DFT results

## PbMg$_2$Cl$_6$ (space group P$\bar{3}$1m, trigonal), +3.38% [1$\bar{1}$00]/[11$\bar{2}$0] shear strain
BEEF-vdW results
median optical excitation energy: 9.006 eV
strain energy per atom: 1.518 meV atom⁻¹
stress in shear: 0.547 GPa

## Pb$_6$S$_2$SeTe$_3$ (space group C2/m, monoclinic), +1.5% (001) biaxial strain, out-of-plane dimension fixed
DFT-PBEsol results
median optical excitation energy: 2.157 eV
strain energy per atom: 4.487 meV atom⁻¹
mean in-plane stress (negative in compression): 1.592 GPa

## Al2SiO5 (space group Pnnm)
LAK results
median optical excitation energy: 14.33 eV

## Ti2Pt2S3Se5 (space group Pm)
r2SCAN+rVV10 results
median optical excitation energy: 2.138 eV

## La$_4$GeZrO$_{10}$ (space group Amm2, orthorhombic)
DFT-r2SCAN results
median optical excitation energy: 8.891 eV

## BaGa$_4$O$_7$ (space group Pmn2$_1$, orthorhombic)
DFT-r2SCAN results
median optical excitation energy: 10.29 eV

## SrO (space group P63/mmc), -2% biaxial strain in the (11-20) plane
HSE06+BSE results
median optical excitation energy: 8.005 eV

## BaZrO$_3$ (space group I4/mcm, tetragonal)
optPBE-vdW results
median optical excitation energy: 7.972 eV

## Sr$_2$Y$_2$O$_5$ (space group P4/mmm, tetragonal)
v2-sregTM results
median optical excitation energy: 7.629 eV

## MgZnGa$_2$Al$_2$O$_8$ (space group Imm2, orthorhombic)
mTASK results
median optical excitation energy: 14.41 eV

## ZrSeTe (space group I2$_1$2$_1$2$_1$, orthorhombic)
DFT-r2SCAN results
median optical excitation energy: 3.830 eV

## Ge$_2$SiN$_4$ (space group I$\bar{4}$2d, tetragonal), -2% strain applied along the [001] axis
DFT-PBEsol results
median optical excitation energy: 8.471 eV
strain energy per atom: 2.568 meV atom⁻¹
uniaxial stress (tension positive): -3.714 GPa

## HfGeO4 (space group Cmmm), -1.2% biaxial strain in the (100) plane
DFT-PBEsol results
median optical excitation energy: 9.147 eV
strain energy per atom: 5.657 meV atom⁻¹
mean in-plane stress (negative in compression): -6.726 GPa

## SiC$_2$N$_4$ (space group Pn$\bar{3}$m, cubic), +3.6% (111) biaxial strain, out-of-plane dimension fixed
GW (G0W0 from HSE06) results
median optical excitation energy: 9.780 eV

## Na3Ag3Bi2 (space group R-3m)
Hartree-Fock results
median optical excitation energy: 7.019 eV

## CdI3 (space group C2), +1.6% biaxial strain in the (100) plane
r2SCAN+rVV10 results
median optical excitation energy: 5.321 eV

## trigonal Se, +4.5% [11$\bar{2}$0]/[0001] shear strain
DFT (LDA) results
median optical excitation energy: 3.320 eV

## Cu2MgSiSSe3 (space group Cm)
DFT-PBEsol results
median optical excitation energy: 4.604 eV
harmonic mean of the directional hole effective masses: 0.385 m_e

## SrHfSe$_3$ (space group Amm2, orthorhombic)
DFT-r2SCAN results
median optical excitation energy: 3.599 eV

## γ-TeO2 (space group P212121), +1% uniaxial strain along [001]
HSE06+BSE results
median optical excitation energy: 6.206 eV

## ScKC₂O₆ (space group #148)
DFT-r2SCAN results
median optical excitation energy: 10.69 eV

## Sb2STe2 (space group P2/m), +2% uniaxial strain along [010], other dimensions held
HLE17 results
median optical excitation energy: 2.058 eV

## KCN (space group Cc, monoclinic), at a pressure of 1.5 GPa
HSE06+BSE results
median optical excitation energy: 9.902 eV

## ScTlSe$_2$O$_8$ (space group P$\bar{3}$m1, trigonal)
DFT-PBEsol results
median optical excitation energy: 7.803 eV